Computed values

With r²SCAN, we obtain for the (100) surface of In5P2Sb3 (Imm2) (8.9 Å film) a computed smallest valence-to-conduction band gap at the same k-point of 1.282 eV.

With GGA-PBEsol, we obtain for the V_O× defect in rutile-type silica (24-site supercell) a mean outward displacement of first-shell atoms from the defect site of -0.049 Å and a maximum host-atom displacement of 0.081 Å.

In the lab, MoO3 (Pnma) shows an electron affinity of 6.4 eV. Calculations on a sheet of alpha-MoO3 (Pnma) (2 layers) with LDA yield an E_vac − E_CBM of 7.10 eV.

Calculations on the (110) surface of VMn2Si (Fm-3m) (5.9 Å film) with CHGNet 0.3.0 (machine-learned potential) yield an E_surf of 1.42 J m-2.

Calculations on the V_As× defect (site 1 of 2) in rhombohedral Sn4As3 (tin arsenide) (R-3m) (supercell of 28 atoms, under tin-rich conditions) with r²SCAN yield a defect formation enthalpy ΔH_f of 1.25 eV.

With r²SCAN+rVV10, we obtain for the (100) surface of tetragonal LaPd2Ge2 (lanthanum palladium germanide) (I4/mmm) (8.7-Å-thick slab) a workfunction of 4.08 eV.

Calculations on monoclinic Sn2SiGeO8 (Pm) with PBEsol+D3 (remark: doubtful: it includes the strain energy of another functional's geometry) yield a ΔE_mix vs. Pmn21 SnSiO4 and Pmn21 SnGeO4 of 3.363 meV per atom.

Calculations on the Al_Ge defect (site 2 of 2) in a sheet of GeAsSe (1 out of 8) with GGA-PBEsol yield a workfunction of 5.61 eV.

In the lab, Mg0.5Zn0.5O (alloy) shows a band gap of 4.5 eV (film). With GGA-PBE, we obtain for the Sn_Zn defect in tetragonal ordered Mg0.5Zn0.5O (P-4m2) (1 out of 8) a computed largest energy gap near the Fermi level of 1.358 eV and a computed HOMO-LUMO gap of 1.358 eV.

Calculations on TlInP2 (R3m) with r²SCAN+SOC (remark: doubtful: it includes the strain energy of another functional's geometry) yield an enthalpy of formation of -0.11 eV/atom.

With GGA-PBE, we obtain for the (11-20) surface of hexagonal Nb3VN4 (niobium vanadium nitride) (P-6m2) (4.4-Å-thick slab) (remark: doubtful: it includes the strain energy of another functional's geometry) an E_surf of 2.59 J m-2.

With PBE+D3(BJ), we obtain for the Se_Mo× defect in monoclinic NbMoSe4 (niobium molybdenum selenide) (Cm) (36-atom supercell, elemental reference states) a defect formation enthalpy ΔH_f of 3.35 eV.

Calculations on Ag substituting for Zn (next to 12 Zn) in MoZn7 (Fm-3m) (1 in 28) with GGA-PBEsol yield a D(E) averaged from about 0.4 eV below to about 0.4 eV above E_F of 0.263 states/eV per atom.

Calculations on Zn2STe (P3m1) with PET-MAD-S 1.6 (machine-learned potential) yield a mean atomic volume of 24.0 Å^3/atom.

With SCAN, we obtain for a neutral Cr interstitial in CrF3 (R-3c) (32-atom cell, Cr-rich) (remark: doubtful: it includes the strain energy of another functional's geometry) a defect formation enthalpy ΔH_f of 3.04 eV.

Calculations on the (11-20) surface of hexagonal Ru-Ni-Al compound RuNiAl6 (P-6m2) (4.2-Å-thick slab) with GGA-PBE (remark: doubtful: it includes the strain energy of another functional's geometry) yield an E_surf of 1.30 J m-2.